compound	symmetry	method	average of the 4 shortest interatomic distances from the Sb site [Å]
Ga2Al2N3Sb	Cm	DFT-r2SCAN	2.681
AgCuSi₄Sb₆	Cm	DFT-PBEsol	2.600
AlGaIn6N6Sb2	Cm	DFT-r2SCAN	2.731
B₂SbAs	Cm	DFT-r2SCAN	2.233
In₂Sc₂Sb₃F₃	C2	DFT-r2SCAN	2.888